Simulation summary

At the HSE06 + spin-orbit coupling level, holes in rhombohedral LaAl3(BO3)4 in R32 shows a Seebeck coefficient at 600 K (doping 1e+18 per cm³) of 681 μV/K, a Seebeck coefficient at 600 K (doping 1e+19 per cm³) of 483 μV/K, a Seebeck coefficient at 600 K (doping 1e+20 per cm³) of 289 μV/K and a Seebeck coefficient at 600 K (doping 1e+21 per cm³) of 120 μV/K. At the r²SCAN level, orthorhombic Sr2YAlS5 in Cmc21 (at 300 K) shows a cubic forces at classical thermal displacements percent of harmonic of 19, a four phonon percent of heat carrying phonons scattering of 10 and a tunnelling percent of conductivity of 7. At the r²SCAN level, tetragonal Ca3Ta2O8 in I41/a shows a vibrational free energy (50 K) of 64 meV/atom, a vibrational free energy (100 K) of 63 meV/atom, a vibrational free energy (200 K) of 53 meV/atom, a vibrational free energy (298 K) of 36 meV/atom, a vibrational free energy (600 K) of -53 meV/atom and a vibrational free energy (1000 K) of -226 meV/atom. According to r²SCAN, koechlinite (Bi2MoO6) has a largest Pockels coefficient of 11.1 pm/V, a largest n3r of 153 pm/V and a largest n3r over the permittivity along the field of 4.45 pm/V. According to r²SCAN, hexagonal Tb3WO6(BO3) in P63 has an electron Frohlich coupling of 4.27, an electron polaron binding of 300 meV, an electron polaron mass of 8.2 m_e and a mean longitudinal polar phonon of 66 meV. At the r2SCAN + spin-orbit coupling level, n-type carriers in triclinic LiIn(IO3)4 in P-1 shows a Seebeck coefficient at 600 K (doping 1e+18 per cm³) of -660 μV/K, a Seebeck coefficient at 600 K (doping 1e+19 per cm³) of -462 μV/K, a Seebeck coefficient at 600 K (doping 1e+20 per cm³) of -267 μV/K and a Seebeck coefficient at 600 K (doping 1e+21 per cm³) of -95 μV/K. At the r²SCAN level, tetragonal Zn2GeSe4 in I-42m (at 600 K) shows a lattice thermal conductivity (a) of 2.6 W/(m K), a lattice thermal conductivity (b) of 2.6 W/(m K) and a lattice thermal conductivity (c) of 4.2 W/(m K). At the HSE06 + spin-orbit coupling level, holes in orthorhombic CaAl2Se4 in Cccm shows a Seebeck coefficient at 900 K (doping 1e+18 per cm³) of 725 μV/K, a Seebeck coefficient at 900 K (doping 1e+19 per cm³) of 527 μV/K, a Seebeck coefficient at 900 K (doping 1e+20 per cm³) of 330 μV/K and a Seebeck coefficient at 900 K (doping 1e+21 per cm³) of 146 μV/K. According to r²SCAN, orthorhombic Bi6Cr2O15 in Ccc2 has an electronic permittivity of 4.80, an ionic permittivity of 17.2, a refractive index of 2.19, a birefringence of 0.102, a reflectance below the gap of 0.139 and an electronic polarisability of 49.0 Å³ per formula unit. At the PBEsol on HSE06 bands level, n-type carriers in monoclinic InAl7N8 in Cm shows a density of states mass of all valleys at 300 K of 0.30 m_e, an effective density of states at 300 K of 0.40 ×10¹⁹ per cm³, a modelled Seebeck coefficient at 1e18 per cm3 at 300 K of -300 μV/K, a modelled highest power factor at 300 K of 17 μW/(cm K²), an electronic permittivity of 4.30 and a static permittivity of 8.4. At the r²SCAN level, tetragonal BaNb4O6 in P4/mmm (at 300 K) shows a median speed (heat carriers along the best direction) of 2.4 km/s and a median lifetime (heat carriers along the best direction) of 7.9 ps. According to r²SCAN, monoclinic Sr2CuRuO6 in C2/m (remark: may be too low, without LO-TO splitting) has a highest phonon frequency of 694 cm-1. According to r²SCAN, NdZnSbO in P4/nmm (at 600 K) has a median speed (heat carriers along the best direction) of 1.7 km/s and a median lifetime (heat carriers along the best direction) of 2.3 ps. At the r²SCAN level, hexagonal praseodymium(III) oxide shows a mean phonon frequency (Pr) of 144 cm-1 and a mean phonon frequency (O) of 364 cm-1. At the HSE06 + spin-orbit coupling level, electrons in NaBH4 in P42/nmc shows a highest power factor over relaxation time (300 K) of 15 ×10¹⁰ W/(m K² s), a highest power factor over relaxation time (600 K) of 47 ×10¹⁰ W/(m K² s) and a highest power factor over relaxation time (900 K) of 88 ×10¹⁰ W/(m K² s). According to r2SCAN + spin-orbit coupling, hexagonal tungsten carbide in P-6m2 (remark: The undoped crystal's own electrons and holes change the coefficient by 10 μV/K or more up to 10²¹ per cm³ at 300 K, up to 10²¹ at 600 K and up to 10²¹ at 900 K, and the second set's often at heavier doping and lower temperature too. Those values hang on the overlap, and on giving electrons and holes the same relaxation time. r2SCAN can close a real gap. HSE06 gives these bands no gap) has a undoped Seebeck coefficient (a, 300 K) of 15 μV/K, a undoped Seebeck coefficient (a, 600 K) of 27 μV/K, a undoped Seebeck coefficient (a, 900 K) of 35 μV/K, a undoped Seebeck coefficient (c, 300 K) of 7 μV/K, a undoped Seebeck coefficient (c, 600 K) of 13 μV/K and a undoped Seebeck coefficient (c, 900 K) of 19 μV/K.